crystal & symmetry & system & functional & electronic DOS in a window of about ±0.2 eV centered on the Fermi energy [states/eV per atom] & highest spin moment of any atom [Bohr magnetons] & largest single-atom μ_orb (magnitude) [Bohr magnetons] \\
\hline
BiFeCu & P4/nmm, no. 129 & uniaxial strain ∥ [001]: -0.8% & PBEsol+SOC & 0.460 & 2.471 & 0.116 \\